First-principles data

Task: estimate the r²SCAN result for Ni on Si's site at the Si core of the Lomer edge dislocation in SiC in F-43m (Burgers vector 1/2⟨110⟩, line along ⟨110⟩, glide plane (001), core structure: 5/7 ring, one defect per 12.3 Å of line) (remark: this method missed its lab check in Si; the crystal between the cell's cores is strongly sheared).
Answer: defect–dislocation binding energy at midgap EF, q = 0 at the core and q = -1 in the bulk, positive for attraction 1.09 eV, Eb to the dislocation (q = +1, Eb > 0 attractive) 1.43 eV, Eb to the dislocation (q = 0, Eb > 0 attractive) 1.09 eV and Eb to the dislocation (q = -1, Eb > 0 attractive) 0.84 eV

Q: What does HSE06 on r2SCAN geometries give for an O atom (bonded to 2 Ga and 1 Zn at 1.84 to 1.92 Å) in Ga-Zn-O in the amorphous phase (Ga:Zn at. ratio 5:1) (defect-free, quenched sample 4) (remark: such values missed their lab check; a learned potential made the glass)?
A: The ¹⁷O quadrupole coupling C_Q (eQV_zz/h) is 5.98 MHz.

Q: What does r2SCAN+rVV10 give for a shorted capacitor of wurtzite Ga0.67Sc0.33N (0001) between N-ended HfN(111) electrodes (8 cation planes thick, ordered alloy with zigzag chains of the rarer cation, rock-salt HfN strained to fit the film, abrupt single-domain model, planes counted from the interface that the polarization points away from) (remark: not checked against measurements; an electrode reconstructed)?
A: The average Bader charge of the cations in cation plane 7 is 1.70 e and the average Bader charge of the cations in cation plane 8 is 1.72 e.

Q: What does LAK on r2SCAN geometries give for a Zn atom (bonded to 4 O; 3.70 Å from the defect) at an O vacancy (charge +2; the missing O was bonded to 4 Zn; nearest metals Zn at 2.0 Å, Zn at 2.2 Å, Zn at 2.6 Å, Zn at 2.9 Å and Zn at 3.3 Å) in Ga-Zn-O in the amorphous phase (Ga:Zn at. ratio 1:5) (remark: such values missed their lab check; a learned potential made the glass)?
A: The ⁶⁷Zn C_Q is -29.7 MHz.

Q: What does r2SCAN ΔSCF on r2SCAN+rVV10 geometries give for an O atom (in C3H7O; bonded to C, and to Zn of the surface; accepting 2 H bonds from O) of reacted iPrOH (split into C3H7O (on Zn) and H (on O)) on hydroxylated (0001) surface of wurtzite ZnO with 5.6 bridging OH groups per nm² (coverage 0.92 per nm²) (remark: not checked against measurements; the slab has an unscreened polarization field; other products may be lower)?
A: The ΔEB O 1s vs. gas-phase iPrOH O bonded to H and C is -4.60 eV, the initial-state part of the O 1s shift (relative to O bonded to H and C in gaseous iPrOH) is -2.10 eV and the final-state (screening) part of the O 1s shift (relative to O bonded to H and C in gaseous iPrOH) is -2.50 eV.

Task: estimate the r²SCAN result for a Zn atom (bonded to 5 O at 1.94 to 2.28 Å) in amorphous In-Ga-Zn oxide (In:Ga:Zn = 1:3:6) (defect-free, quenched sample 5) (remark: such values missed their lab check; a learned potential made the glass).
Answer: ⁶⁷Zn C_Q -20.1 MHz and EFG tensor asymmetry 0.70

Task: estimate the harmonic transition-state theory on optB88-vdW//rev-vdW-DF2 result for HCHO* → CH2* + O* on Ru(0001) with 1.3 1,5-cyclooctadiene molecules per nm² preadsorbed (1.59 nm² cell, cod: 1,5-cyclooctadiene) (remark: the same calculation in rev-vdW-DF2 missed its lab check on clean surfaces' barriers).
Answer: base-10 logarithm of the forward reaction rate constant in s⁻¹ at 200 °C 4.0, base-10 logarithm of the forward reaction rate constant in s⁻¹ at 300 °C 5.6, base-10 logarithm of the forward reaction rate constant in s⁻¹ at 400 °C 6.8 and log10 of the reverse reaction rate per site in s⁻¹ at unit coverages and 300 °C -4.0

Q: What does r²SCAN give for Al3Sc in Pm-3m (L12 structure, in uniaxial strain normal to (110), lateral lattice held)?
A: The true stress at 18% tensile strain is 14.0 GPa and the true stress at 21% tensile strain is 14.5 GPa.

Task: estimate the LC-ωPBE result for Si dangling-bond defect of the Si_2O≡Si type near the interface of HfO2 on Si(001) (0.6 Å into the Si from interface 2, the lower (001) face of Si against HfO2, total charge 0, reaction: Si• + H2O → Si-OH + H) (remark: one path at one site in one model; the released atom ends up bonded, not free; an end point may not be fully relaxed; more than one step, with one saddle converged; the path dips below its start; not checked against measurements).
Answer: Ea (forward) 1.15 eV

Task: estimate the r2SCAN+rVV10 result for a ferroelectric Pca2_1 HfO2(001) film sandwiched between C-terminated TiC(111) electrodes under short-circuit conditions (8 cation planes thick, rock-salt TiC strained to fit the film, single domain, polarization counted from cubic fluorite) (remark: this method missed its lab check; an electrode reconstructed; an interface reacted; includes any change in the interface's bonding).
Answer: electron barrier change ΔΦn upon polarization switching (away from the electrode minus toward it) -1.19 eV and λ_eff of the electrode/film interface -0.076 Å

Task: estimate the LDA + Kubo-Greenwood on PBEsol geometries result for the amorphous phase of Ru54W36C10 (melt-quenched, atoms at rest) (remark: the same calculation in r2SCAN missed its lab check on glasses; a learned potential made the glass).
Answer: residual resistivity 121 μΩ cm

Q: What does RPBE//rev-vdW-DF2 give for MoO2I2 on the Mo/Si-terminated (110) surface of tetragonal MoSi2 (remark: the same calculation in rev-vdW-DF2 missed its lab check on binding energies)?
A: The harmonic Gibbs free energy of adsorption at 10 Pa and 200 °C is -1.04 eV, the harmonic Gibbs free energy of adsorption at 10 Pa and 300 °C is -0.75 eV and the harmonic Gibbs free energy of adsorption at 10 Pa and 400 °C is -0.47 eV.

Task: estimate the DD-PBE0 on HSE06 geometries result for a Mg-vacancy complex (Mg_C–Vac_C) in cubic diamond (C) (charge -3, spin 1/2, about Ci symmetry, nucleus: C with 4 C at 1.53 to 1.55 Å, 4.45 Å from the atom with the most spin, mean of 2 alike).
Answer: ¹³C isotropic hyperfine parameter a_iso 8.97 MHz, ¹³C anisotropic hyperfine parameter b (A∥ = a + 2b) 1.41 MHz and spin-up minus spin-down electron count in the atom's Voronoi cell 0.010 electrons

Task: estimate the DD-RSH-CAM result for substitutional Nb on the In site (Nb_In) in cubic ordered In0.75Al0.25As in P-43m, No. 215 (an ordered alloy) (remark: a charge may not be stable).
Answer: q_max (stable charge states) 2 e

Q: What does PBEsol on r2SCAN+rVV10 geometries give for a w-Al0.67Sc0.33N(0001) capacitor (Mo(110) electrodes, shorted, V = 0) (8 cation planes thick, ordered alloy with zigzag chains of the rarer cation, bcc Mo strained to fit the film, abrupt single-domain model, with Hf in place of all the outermost cations at its top interface, at the top electrode) (remark: the same calculation in r2SCAN+rVV10 missed its lab check; includes any change in the interface's bonding)?
A: The electron barrier change ΔΦn upon polarization switching (away from the electrode minus toward it) is -0.02 eV.

Q: What does rev-vdW-DF2//r2SCAN+rVV10 give for the reaction SbH* → Sb* + H* (decomposition of an adsorbed fragment; the group's H moves to a surface Ge atom that is bonded to its site) bridging neighbouring atoms of two dimers in one row (Ge and Ge) on Si(001)-2×1 surface terminated by a top layer of Ge, otherwise free of adsorbates (2.36 nm² cell) (remark: r2SCAN+rVV10 missed its lab check on barriers; a state with two lone dangling bonds may have a lower, spin-polarized form)?
A: The activation energy is 0.46 eV and the Ea (reverse) is 0.75 eV.

Q: What does GGA-PBEsol give for interstitial O at the coincidence interface of Si-terminated CoSi2(111) with β-Si3N4(0001) (one solute atom per 0.49 nm², matched at 4:1 surface cells, rotated by 0°, Si3N4 strained by -1.2% and -1.2%) (remark: the same calculation in r2SCAN missed its lab check; an idealized interface, with no sites tried inside the Si3N4; depends on the coverage, as the cell is narrow; the fracture surfaces are metastable; includes a transfer of charge that parted faces wouldn't have)?
A: The free-surface minus interface segregation energy per solute atom (Rice-Wang, negative = embrittling), with the solute on the Si3N4 fracture surface is 1.75 eV.

Q: What does ωB97X-D3(BJ) give for the gas-phase protolysis TaH3Cp2 + PH3 → TaH2(PH2)Cp2 + H2?
A: The 298 K reaction entropy at 1 bar is -35.5 J/(mol K) and the ZPE correction to ΔH_rxn is -5.2 kJ/mol.

Q: What does HSE06 on r2SCAN geometries give for a Ga atom (neighbours O at 1.81, 1.87 and 1.88 Å; H at 1.62 Å; nearest metal Ga at 3.09 Å; 1.62 Å from the defect) at an O vacancy holding two H (charge +2; as one H on metal and a hydroxyl; the missing O was bonded to 1 In and 2 Ga; nearest metals Ga at 1.8 Å, Ga at 1.9 Å, In at 2.5 Å, Ga at 3.2 Å and Ga at 3.6 Å) in In-Ga-O in the amorphous phase (In:Ga at. ratio 1:5) (remark: such values missed their lab check; a learned potential made the glass)?
A: The nuclear quadrupole coupling constant C_Q of ⁷¹Ga is 14.7 MHz and the EFG tensor asymmetry is 0.89.

Task: estimate the rev-vdW-DF2 result for the band of the bend of OH bonded to Si (mixed with the Si-O stretch of OH bonded to Si; motion of the slab's own bonds; the lower in wavenumber of 2 such; 2 modes per cell) at the reacting site after the step O-SiMe3* + AlCl3 → O-AlCl2* + SiMe3Cl (earlier: SiMe3(NMe2) binds at O-H and loses NMe2 as HNMe2) on hydroxylated (101) face of α-cristobalite SiO2 with 4.9 OH nm⁻² present as single silanols (1.6 nm² cell) (remark: such values missed their lab check in r2SCAN+rVV10; the product may have lower forms).
Answer: intensity-weighted mean harmonic frequency 857 cm⁻¹

Task: estimate the HSE06 result for Ca on Al's site next to Mg on Al's site in wurtzite AlN in P63mc (charge +1, spin 3/2, about Cs symmetry, nucleus: Al with 4 N at 1.86 to 1.90 Å, 5.24 Å from the atom with the most spin, mean of 2 alike) (remark: a state with opposed spins is lower; the ground state is unsure; the isotropic part lacks core polarization).
Answer: isotropic ²⁷Al HFCC -9.20 MHz and b(²⁷Al) = (A∥ − A_iso)/2 0.31 MHz

Task: estimate the ωB97X-D3(BJ) result for the transition state for the gas-phase protolysis reaction SiH(CH3)(OH)2 + H2O → SiH(OH)3 + CH4 (singlet path).
Answer: length of the forming H–C bond 1.37 Å and MBO(H···C) for the bond being formed 0.43

Q: What does r²SCAN give for substitutional N on the O site next to substitutional N on the O site (N_O–N_O) in α-quartz GeO2 (charge +1, C1 symmetry, local vibrational mode: the highest of 5, mainly a stretch of N-N)?
A: The fraction of the mode's kinetic energy on one of the two N atoms of the defect is 0.51, the mode kinetic energy fraction on the second of the defect's two N atoms is 0.48 and the vibration angle from the c-axis for one of the two defect N atoms is 59 deg.

Q: What does r2SCAN+rVV10 with HSE06 band edges give for Ge on Mo's site in 2H-MoTe2 in P63/mmc (remark: not converged with the cell's size)?
A: The trap level Et − Ev (-/0) is 0.68 eV and the trap depth Ec − Et (-/0) is 0.51 eV.

Q: What does rev-vdW-DF2 give for an ordered monolayer of the thiol C10H5F17S (R-SH → RS* + H*, R = 1H,1H,2H,2H-perfluorodecyl, H* on a surface anion) on bare tetragonal SrTiO3(001), SrO-ended (remark: this kind of calculation missed its lab check)?
A: The molecular areal density of lowest energy per molecule (candidates 1.65, 2.2 and 3.3) is 1.65 molecules/nm².

Task: estimate the G0W0@ωB97X-D3(BJ)//ωB97X-D3(BJ) result for gaseous TeH(tBu) (name: (tert-butyl)hydridotellurium) (remark: not checked against measurements).
Answer: IE of occupied level 8, numbered from the top with degenerate levels merged 15.6 eV, IE of occupied level 9, numbered from the top with degenerate levels merged 17.8 eV, IE of occupied level 10, numbered from the top with degenerate levels merged 19.9 eV, IE of occupied level 11, numbered from the top with degenerate levels merged 22.6 eV and IE of occupied level 12, numbered from the top with degenerate levels merged 25.7 eV

Q: What does DD-PBE0 on HSE06 geometries give for Si on Ga's site next to Si on Ga's site in zinc-blende GaP in F-43m (charge +1, spin 1/2, about C2v symmetry)?
A: The net unpaired spin on all gallium atoms combined is 0.25 electrons, the net unpaired spin on all phosphorus atoms combined is 0.43 electrons and the net unpaired spin on all silicon atoms combined is 0.32 electrons.

Q: What does HSE06 (partly with r2SCAN force constants) + T-matrix and Boltzmann transport give for substitutional Ni on the Ga site (Ni_Ga) in hexagonal GaN (charge -1, 2 unpaired electrons, no free-carrier scattering, 1e20 defects/cm³, averaged over directions) (remark: the same calculation in r2SCAN missed its lab check on dopants that give free carriers; the defect's scattering is probably a little low; leaves out scattering by the defect's spin or reorientation; from a small supercell, whose images affect the defect strongly)?
A: The phononic thermal conductivity kph at 200 K is 182 W/m-K, the phononic thermal conductivity kph at 400 K is 103 W/m-K and the phononic thermal conductivity kph at 600 K is 73.2 W/m-K.

Task: estimate the rev-vdW-DF2 result for an ordered monolayer of the alkene C12H7F17 (Ge-H* + R-CH=CH2 → Ge-CH2CH2R*, R = 1H,1H,2H,2H-perfluorodecyl) on Ge(111), with one H on each top Ge atom (3.61 molecules per nm², 2 per cell) (remark: this kind of calculation missed its lab check).
Answer: coating thickness t (highest atom of the surface before coating to highest atom of the monolayer, H ignored) 14.8 Å

Q: What does optB86b-vdW on r2SCAN geometries give for Au migration by the vacancy mechanism in WC in P-6m2 (on C's site, paired with a vacancy of C) (remark: not checked against measurements; an upper bound; activation energies built on it missed their lab check)?
A: The in-plane migration barrier, (001) plane is 3.90 eV, the upper bound on the 3D migration barrier is 4.87 eV and the highest saddle-point energy for solute jumps, relative to the most stable solute–vacancy pair is 1.99 eV.

Q: What does DD-PBE0 on r2SCAN geometries give for an extra Ir atom in organosilicate glass (SiCOH) with one methyl group to three Si (charge +2, Fermi level at mid-gap, mean over cells' lowest sites) (remark: not checked against measurements; the glass is a bond-switching model; this method may prefer other sites)?
A: The solution energy relative to a free Ir atom is 0.56 eV.

Q: What does PBE0-D3(BJ) on r2SCAN+rVV10 geometries give for the reaction Si-O + NH3 → Si-NH2 + H-O of one molecule with one Si-O bond in borosilicate glass with a 4:15 molar ratio of boron to silicon (model composition Si30B8O72) (at one 1.61 Å bond picked as typical, with the attacked Si bonded to 4 O, and the leaving O to 2 Si at an angle of 144° to the bond) (remark: not checked against measurements; the glass is a bond-switching model)?
A: The energy of the molecular precursor state relative to the gas-phase molecule plus the empty glass is -0.37 eV.